Computed values

[r2SCAN+rVV10] (10-1) As2OS2 surface (P-1): surface energy = 0.18 J m⁻²
[DFT (r2SCAN)] (10-12) LuCu4In surface (P6_3mc): surface energy = 1.62 J m⁻²